Computed values

At the r2SCAN with half a core hole level, an O atom (neighbours Ga at 1.83 Å (which has 4 O), Ga at 1.89 Å (4 O), Zn at 1.93 Å (4 O)) in amorphous Ga-Zn oxide (Ga:Zn = 1:2) (defect-free, quenched sample 3, 1 eV broadening, energy scale calibrated to ZnO's measured peak) (remark: such values missed their lab check; a learned potential made the glass) shows a photon energy at which the O K-edge absorption cross section first reaches 0.25 Mb of 532.49 eV, a centroid energy of the O K-edge absorption spectrum between 528 and 548 eV of 539.30 eV, an energy position of peak 1 of 4 in the O K-edge X-ray absorption near-edge structure of 535.0 eV, an E_peak (O K-edge XAS, 2nd of 4 peaks) of 537.0 eV, a position of the 3rd of 4 oxygen K-edge X-ray absorption peaks of 542.7 eV and an O K-edge XANES peak energy (peak 4 of 4) of 545.0 eV.
According to r2SCAN with a full core hole, an O atom (neighbours Ga at 1.90 Å (which has 4 O), Ga at 1.99 Å (4 O), In at 2.26 Å (6 O), In at 2.41 Å (6 O)) in amorphous In-Ga-Zn-O (In:Ga:Zn = 3:2:1) (quenched sample no. 3, free of defects, convolved with a 1 eV broadening function, energies calibrated on the observed peak of ZnO) (remark: such values missed their lab check; a learned potential made the glass) has a photon energy at which the O K-edge absorption cross section first reaches 0.25 Mb of 532.45 eV, a centroid energy of the O K-edge absorption spectrum between 528 and 548 eV of 538.05 eV, an energy position of peak 1 of 2 in the O K-edge X-ray absorption near-edge structure of 534.3 eV and an E_peak (O K-edge XAS, 2nd of 2 peaks) of 536.8 eV.
According to r2SCAN with half a core hole, the O atom (of those within 4 Å) whose 1s level changes most at an O vacancy (charge 0) in non-crystalline InGaZnO4 formed by cooling at 270 kelvin per picosecond (remark: such values missed their lab check; a learned potential made the glass; some sites may ionize in a larger cell; some sites aren't minima in HSE06; some sites include a lasting rearrangement of the glass) has a mean O K-edge onset energy of the 3 sites coordinated by 2 In and 2 Zn (at a cross section of 0.25 Mb, 1 eV broadening, aligned to the experimental ZnO peak) of 531.10 eV, an O K-edge onset for O bonded to 3 In (σ = 0.25 Mb, 1 eV broadening, calibrated to expt. ZnO peak, avg. of 4 sites) of 530.75 eV, a photon energy at which the O K-edge absorption cross-section rises to 0.25 Mb (mean of the 3 sites where the absorber is bonded to 1 In, 1 Ga and 1 Zn, 1 eV broadening, calibrated on the experimental ZnO peak) of 531.03 eV, an E_centroid (O K-edge XAS, 528–548 eV, 1 eV broadening, calibrated to expt. ZnO peak, avg. of 32 sites) of 538.67 eV, a lowest of 32 site-resolved oxygen K-edge absorption centroids (taken from 528 to 548 eV, spectra broadened by 1 eV and calibrated to the experimental ZnO peak) of 537.86 eV and a highest O K-edge XAS centroid among 32 sites (528–548 eV window, 1 eV broadening, aligned to the experimental peak of ZnO) of 539.34 eV.
According to r2SCAN with a full core hole, an O atom (neighbours Zn at 2.09 Å (which has 5 O), In at 2.13 Å (5 O), In at 2.18 Å (6 O), In at 2.19 Å (6 O)) in amorphous InZnO_x (In/Zn = 2/1) (defect-free, quenched sample 3, rearranged to a lower-energy structure, broadened by 1 eV, energy axis aligned to the experimental ZnO peak) (remark: such values missed their lab check; a learned potential made the glass) has a photon energy at which the O K-edge absorption cross section first reaches 0.25 Mb of 531.63 eV, a centroid energy of the O K-edge absorption spectrum between 528 and 548 eV of 538.33 eV, an energy position of peak 1 of 3 in the O K-edge X-ray absorption near-edge structure of 533.6 eV, an E_peak (O K-edge XAS, 2nd of 3 peaks) of 535.8 eV and a position of the 3rd of 3 oxygen K-edge X-ray absorption peaks of 537.9 eV.
At the LAK with a full core hole on r2SCAN geometries level, an O atom (neighbours Zn at 1.88 Å (which has 3 O), Ga at 1.94 Å (4 O), Zn at 2.13 Å (5 O), Zn at 2.15 Å (4 O); 2.12 Å from the defect) at an O vacancy (charge +2; the missing O was bonded to 4 Zn; nearest metals Zn at 1.9 Å, Zn at 2.0 Å, Zn at 2.3 Å, Zn at 2.4 Å and Ga at 2.9 Å) in amorphous Ga-Zn oxide (Ga:Zn = 1:5) (1 eV broadening, energy scale calibrated to ZnO's measured peak) (remark: such values missed their lab check; a learned potential made the glass) shows a photon energy at which the O K-edge absorption cross section first reaches 0.25 Mb of 532.02 eV, a centroid energy of the O K-edge absorption spectrum between 528 and 548 eV of 538.39 eV, an energy position of peak 1 of 2 in the O K-edge X-ray absorption near-edge structure of 535.4 eV and an E_peak (O K-edge XAS, 2nd of 2 peaks) of 542.2 eV.
At the LAK with a full core hole on r2SCAN geometries level, an O atom (of a hydroxyl; neighbours Ga at 1.96 Å (which has 5 O), In at 2.15 Å (6 O); H at 0.995 Å; 1.0 Å from the defect) at interstitial H (charge +1; as a hydroxyl; nearest metals Ga at 2.4 Å, Ga at 2.5 Å, In at 2.5 Å, Ga at 2.8 Å and Ga at 2.9 Å) in amorphous InGaO_x (In/Ga = 1/5) (spectral broadening 1 eV, measured ZnO peak used as the energy calibration standard) (remark: such values missed their lab check; a learned potential made the glass) shows a photon energy at which the O K-edge absorption cross section first reaches 0.25 Mb of 533.94 eV, a centroid energy of the O K-edge absorption spectrum between 528 and 548 eV of 539.77 eV, an energy position of peak 1 of 4 in the O K-edge X-ray absorption near-edge structure of 535.3 eV, an E_peak (O K-edge XAS, 2nd of 4 peaks) of 538.6 eV, a position of the 3rd of 4 oxygen K-edge X-ray absorption peaks of 540.5 eV and an O K-edge XANES peak energy (peak 4 of 4) of 543.9 eV.
According to r2SCAN with a full core hole, an O atom (of a hydroxyl; neighbours Ga at 1.96 Å (which has 5 O), In at 2.23 Å (6 O); H at 0.971 Å; 0.97 Å from the defect) at interstitial H (charge +1; as a hydroxyl; nearest metals Ga at 2.5 Å, Ga at 2.7 Å, Ga at 2.7 Å, In at 2.7 Å and Ga at 3.3 Å) in amorphous InGaO_x (In/Ga = 1/2) (spectral broadening 1 eV, measured ZnO peak used as the energy calibration standard) (remark: such values missed their lab check; a learned potential made the glass) has a photon energy at which the O K-edge absorption cross section first reaches 0.25 Mb of 533.69 eV, a centroid energy of the O K-edge absorption spectrum between 528 and 548 eV of 539.41 eV, an energy position of peak 1 of 2 in the O K-edge X-ray absorption near-edge structure of 535.5 eV and an E_peak (O K-edge XAS, 2nd of 2 peaks) of 538.8 eV.